Computed values

| Formula | System | Method | Remark | Wiberg index of the silver–water bond |
|---|---|---|---|---|
| aqueous [Ag(H2O)5]⁺ | trigonal bipyramidal, singlet | ωB97M-V/SMD//B3LYP-D4 with no outer waters | a structure keeps a stray imaginary mode | 0.09 |